First-principles data

Formula	Case	Functional	Remark	Result
amorphous InGaZnO_x (In/Ga/Zn molar ratio 5/1/3)	In atom (bonded to 5 O and 1 H; to 5 O without the defect; 2.27 Å from the defect) at interstitial H (charge -1; as H on metal; nearest metals Zn at 1.7 Å, Zn at 1.9 Å, In at 2.3 Å, Ga at 2.4 Å and Zn at 3.1 Å)	r2SCAN meta-GGA	not checked against measurements; a learned potential made the glass; usually not the lowest form at this charge; without the cell's charged background, about 0.2 eV higher per unit of positive charge; with the core hole its sign may differ	initial-state chemical shift of the In 1s binding energy from its mean in the defect-free film 0.03 eV; initial-state chemical shift of the In 1s XPS binding energy from the same atom's defect-free value 0.20 eV
amorphous In-Ga-Zn oxide (In:Ga:Zn = 1:3:6)	In atom (bonded to 5 O; 3.54 Å from the defect) at an O vacancy (charge 0; the missing O was bonded to 1 Ga and 3 Zn; nearest metals Ga at 1.4 Å, Zn at 1.7 Å, Zn at 1.8 Å, Zn at 2.5 Å and Zn at 3.5 Å)	r2SCAN meta-GGA	not checked against measurements; a learned potential made the glass; with the core hole its sign may differ	initial-state chemical shift of the In 1s binding energy from its mean in the defect-free film -0.02 eV; initial-state chemical shift of the In 1s XPS binding energy from the same atom's defect-free value 0.03 eV
amorphous indium gallium oxide with an atomic In:Ga ratio of 3:1	In atom (bonded to 5 O; 2.98 Å from the defect) at an O vacancy with one H 3.6 Å away (charge -1; as H on metal; the missing O was bonded to 3 In and 1 Ga; the metals nearest to the vacant site are Ga at 1.3 Å, In at 1.7 Å, In at 2.6 Å, In at 2.6 Å and In at 3.7 Å)	r2SCAN meta-GGA	not checked against measurements; a learned potential made the glass; metals trap two of the electrons, and in HSE06 such forms are almost never as stable as charge +1; without the cell's charged background, about 0.2 eV higher per unit of positive charge; with the core hole its sign may differ	initial-state chemical shift of the In 1s binding energy from its mean in the defect-free film -0.24 eV; initial-state chemical shift of the In 1s XPS binding energy from the same atom's defect-free value -0.21 eV
In₂O₃ in the amorphous state	In atom (bonded to 4 O and 1 H; to 5 O without the defect; 2.36 Å from the defect) at an O vacancy holding two H (charge 0; as two H on metals; the missing O was bonded to 4 In; nearest metals In at 2.1 Å, In at 2.2 Å, In at 2.4 Å, In at 2.9 Å and In at 3.9 Å)	r2SCAN meta-GGA	not checked against measurements; a learned potential made the glass; with the core hole its sign may differ	initial-state chemical shift of the In 1s binding energy from its mean in the defect-free film 0.32 eV; initial-state chemical shift of the In 1s XPS binding energy from the same atom's defect-free value 0.45 eV
amorphous In-Ga oxide (In:Ga = 1:1)	In atom (bonded to 5 O; 3.58 Å from the defect) at an O vacancy holding two H (charge +2; as one H on metal and a hydroxyl; the missing O was bonded to 3 Ga; nearest metals Ga at 1.9 Å, Ga at 2.0 Å, Ga at 2.4 Å, In at 3.3 Å and Ga at 3.3 Å)	r2SCAN meta-GGA	not checked against measurements; a learned potential made the glass; without the cell's charged background, about 0.2 eV higher per unit of positive charge; with the core hole its sign may differ	initial-state chemical shift of the In 1s binding energy from its mean in the defect-free film -0.05 eV; initial-state chemical shift of the In 1s XPS binding energy from the same atom's defect-free value 0.05 eV
amorphous indium gallium oxide with an atomic In:Ga ratio of 1:2	In atom (bonded to 5 O; to 6 O without the defect; 2.30 Å from the defect) at an O vacancy (charge +2; the missing O was bonded to 3 In and 1 Ga; nearest metals In at 2.3 Å, In at 2.3 Å, Ga at 2.5 Å, In at 2.9 Å and Ga at 3.6 Å)	r2SCAN meta-GGA	not checked against measurements; a learned potential made the glass; includes a lasting rearrangement of the glass; without the cell's charged background, about 0.2 eV higher per unit of positive charge; with the core hole its sign may differ	initial-state chemical shift of the In 1s binding energy from its mean in the defect-free film 0.45 eV; initial-state chemical shift of the In 1s XPS binding energy from the same atom's defect-free value 0.19 eV
amorphous In-Ga-Zn oxide (In:Ga:Zn = 2:1:2)	In atom (neighbours O at 2.04, 2.09, 2.09 and 2.10 Å; nearest metal Zn at 3.18 Å), defect-free, quenched sample 5	r2SCAN meta-GGA	not checked against measurements; a learned potential made the glass	initial-state chemical shift of the In 1s binding energy from its mean in the defect-free film 0.50 eV
amorphous indium gallium oxide with an atomic In:Ga ratio of 2:1	In atom (bonded to 6 O; 3.32 Å from the defect) at an O vacancy holding one H (charge -1; as H on metal; the missing O was bonded to 2 In and 2 Ga; nearest metals In at 1.9 Å, Ga at 2.1 Å, In at 2.2 Å, Ga at 2.3 Å and Ga at 3.4 Å)	r2SCAN meta-GGA	not checked against measurements; a learned potential made the glass; it may ionize in a larger cell; metals trap two of the electrons, and in HSE06 such forms are almost never as stable as charge +1; includes a lasting rearrangement of the glass; without the cell's charged background, about 0.2 eV higher per unit of positive charge; with the core hole its sign may differ	initial-state chemical shift of the In 1s binding energy from its mean in the defect-free film -0.38 eV; initial-state chemical shift of the In 1s XPS binding energy from the same atom's defect-free value -0.17 eV
amorphous InGaZnO_x (In/Ga/Zn molar ratio 1/1/2)	In atom (bonded to 6 O; 2.70 Å from the defect) at interstitial H (charge +1; as a hydroxyl; nearest metals Zn at 2.5 Å, Zn at 2.5 Å, In at 2.7 Å, In at 2.7 Å and In at 2.7 Å)	r2SCAN meta-GGA	not checked against measurements; a learned potential made the glass; includes a lasting rearrangement of the glass; without the cell's charged background, about 0.2 eV higher per unit of positive charge; with the core hole its sign may differ	initial-state chemical shift of the In 1s binding energy from its mean in the defect-free film -0.04 eV; initial-state chemical shift of the In 1s XPS binding energy from the same atom's defect-free value 0.15 eV
amorphous indium zinc oxide with an atomic In:Zn ratio of 5:1	In atom (with a share of the trapped electrons; neighbours O at 2.13, 2.18, 2.29 and 2.38 Å; nearest metal In at 2.83 Å; 3.25 Å from the defect) at interstitial H (charge -1; as a hydroxyl; nearest metals In at 2.4 Å, Zn at 2.5 Å, In at 2.7 Å, In at 2.9 Å and In at 2.9 Å)	r2SCAN meta-GGA	not checked against measurements; a learned potential made the glass; it may ionize in a larger cell; metals trap two of the electrons, and in HSE06 such forms are almost never as stable as charge +1; without the cell's charged background, about 0.2 eV higher per unit of positive charge; with the core hole its sign may differ	initial-state chemical shift of the In 1s binding energy from its mean in the defect-free film 0.47 eV; initial-state chemical shift of the In 1s XPS binding energy from the same atom's defect-free value 0.22 eV
amorphous In-Zn oxide (In:Zn = 2:1)	In atom (bonded to 5 O; to 6 O without the defect; 2.39 Å from the defect) at an O vacancy (charge 0; the missing O was bonded to 4 In; nearest metals In at 1.7 Å, In at 2.4 Å, In at 2.5 Å, In at 2.8 Å and Zn at 3.7 Å)	r2SCAN meta-GGA	not checked against measurements; a learned potential made the glass; includes a lasting rearrangement of the glass; with the core hole its sign may differ	initial-state chemical shift of the In 1s binding energy from its mean in the defect-free film 0.23 eV; initial-state chemical shift of the In 1s XPS binding energy from the same atom's defect-free value 0.39 eV
amorphous InGaZnO_x (In/Ga/Zn molar ratio 3/1/1)	In atom (with a share of the trapped electrons; neighbours O at 2.09, 2.15 and 2.17 Å; nearest metal Zn at 2.60 Å; 4.52 Å from the defect) at interstitial H (charge -1; as a hydroxyl; nearest metals Zn at 2.4 Å, In at 2.6 Å, Ga at 2.6 Å, In at 2.7 Å and In at 2.9 Å)	r2SCAN meta-GGA	not checked against measurements; a learned potential made the glass; metals trap two of the electrons, and in HSE06 such forms are almost never as stable as charge +1; includes a lasting rearrangement of the glass; without the cell's charged background, about 0.2 eV higher per unit of positive charge; with the core hole its sign may differ	initial-state chemical shift of the In 1s binding energy from its mean in the defect-free film 0.15 eV; initial-state chemical shift of the In 1s XPS binding energy from the same atom's defect-free value 0.12 eV
amorphous In-Ga-Zn oxide (In:Ga:Zn = 2:1:3)	In atom (neighbours O at 2.09, 2.10, 2.12, 2.20 and 2.25 Å; nearest metal Zn at 3.11 Å), defect-free, quenched sample 6	r2SCAN meta-GGA	not checked against measurements; a learned potential made the glass	initial-state chemical shift of the In 1s binding energy from its mean in the defect-free film 0.22 eV
amorphous InGaZnO_x (In/Ga/Zn molar ratio 2/3/1)	In atom (bonded to 6 O; 3.62 Å from the defect) at interstitial H (charge -1; as H on metal; nearest metals Ga at 1.7 Å, Zn at 1.7 Å, Ga at 2.5 Å, In at 3.5 Å and In at 3.6 Å)	r2SCAN meta-GGA	not checked against measurements; a learned potential made the glass; usually not the lowest form at this charge; includes a lasting rearrangement of the glass; without the cell's charged background, about 0.2 eV higher per unit of positive charge; with the core hole its sign may differ	initial-state chemical shift of the In 1s binding energy from its mean in the defect-free film -0.09 eV; initial-state chemical shift of the In 1s XPS binding energy from the same atom's defect-free value -0.32 eV
amorphous InGaZnO_x (In/Ga/Zn molar ratio 5/1/6)	In atom (bonded to 6 O; 3.99 Å from the defect) at an O vacancy with one H 3.3 Å away (charge -1; as H on metal; the missing O was bonded to 2 In and 2 Zn; the metals nearest to the vacant site are In at 1.6 Å, Zn at 1.8 Å, Zn at 2.0 Å, Zn at 2.3 Å and Zn at 3.6 Å)	r2SCAN meta-GGA	not checked against measurements; a learned potential made the glass; it may ionize in a larger cell; metals trap two of the electrons, and in HSE06 such forms are almost never as stable as charge +1; without the cell's charged background, about 0.2 eV higher per unit of positive charge; with the core hole its sign may differ	initial-state chemical shift of the In 1s binding energy from its mean in the defect-free film -0.14 eV; initial-state chemical shift of the In 1s XPS binding energy from the same atom's defect-free value -0.12 eV
amorphous In-Ga-Zn oxide (In:Ga:Zn = 3:2:1)	In atom (bonded to 5 O; to 6 O without the defect; 3.84 Å from the defect) at interstitial H (charge -1; as a hydroxyl; nearest metals In at 2.6 Å, Ga at 2.6 Å, In at 2.6 Å, In at 2.6 Å and Ga at 2.9 Å)	r2SCAN meta-GGA	not checked against measurements; a learned potential made the glass; it may ionize in a larger cell; metals trap two of the electrons, and in HSE06 such forms are almost never as stable as charge +1; without the cell's charged background, about 0.2 eV higher per unit of positive charge; with the core hole its sign may differ	initial-state chemical shift of the In 1s binding energy from its mean in the defect-free film -0.19 eV; initial-state chemical shift of the In 1s XPS binding energy from the same atom's defect-free value -0.27 eV